First-principles data

Q: What does TASK give for tetragonal CaAu2O4 [I4_1/a, tetragonal]?
A: The computed offset of the lowest direct gap above the band gap from the TASK meta-GGA is 0.03 eV.

Q: What does TASK give for monoclinic LaCuS2 [P2_1/c, monoclinic]?
A: The computed offset of the lowest direct gap above the band gap from the TASK meta-GGA is 0.00 eV.

Task: estimate the TASK result for rhombohedral Ca3SnTe4 [R-3m, rhombohedral].
Answer: computed offset of the lowest direct gap above the band gap from the TASK meta-GGA 0.18 eV

Q: What does TASK give for tetragonal ZnIn2SnP4 [I-42m, tetragonal]?
A: The computed offset of the lowest direct gap above the band gap from the TASK meta-GGA is 0.00 eV.

Task: estimate the TASK result for Ba2Zn7F18 [P-1].
Answer: computed offset of the lowest direct gap above the band gap from the TASK meta-GGA 0.04 eV

Task: estimate the TASK result for monoclinic Ba3HfTa4O15 [Pc, monoclinic].
Answer: computed offset of the lowest direct gap above the band gap from the TASK meta-GGA 0.31 eV

Task: estimate the TASK result for monoclinic RbAgHfSe3 [P2_1/m, monoclinic].
Answer: computed offset of the lowest direct gap above the band gap from the TASK meta-GGA 0.08 eV

Task: estimate the TASK result for SrCaSn [Pnma].
Answer: computed offset of the lowest direct gap above the band gap from the TASK meta-GGA 0.00 eV

Task: estimate the TASK result for monoclinic Mg2C3 [C2/m, monoclinic].
Answer: computed offset of the lowest direct gap above the band gap from the TASK meta-GGA 0.93 eV

Q: What does TASK give for monoclinic Al2Te3 [Cc, monoclinic]?
A: The computed offset of the lowest direct gap above the band gap from the TASK meta-GGA is 0.07 eV.

Task: estimate the TASK result for monoclinic Y(OH)S [P2_1/m, monoclinic].
Answer: computed offset of the lowest direct gap above the band gap from the TASK meta-GGA 0.42 eV

Q: What does TASK give for orthorhombic Ti2Sn3O10 [Cmm2, orthorhombic]?
A: The computed offset of the lowest direct gap above the band gap from the TASK meta-GGA is 0.00 eV.

Q: What does TASK give for trigonal ordered Mg0.5Zn0.5Te0.5S0.5 [P3m1, trigonal]?
A: The computed offset of the lowest direct gap above the band gap from the TASK meta-GGA is 0.19 eV.

Task: estimate the TASK result for tetragonal ReAlGe [P4/nmm, tetragonal].
Answer: computed offset of the lowest direct gap above the band gap from the TASK meta-GGA 0.63 eV

Q: What does TASK give for tetragonal ordered Ga0.5Al0.5P [P-4m2, tetragonal]?
A: The computed offset of the lowest direct gap above the band gap from the TASK meta-GGA is 0.23 eV.

Task: estimate the TASK result for calcite-type InBO3 [R-3c].
Answer: computed offset of the lowest direct gap above the band gap from the TASK meta-GGA 0.51 eV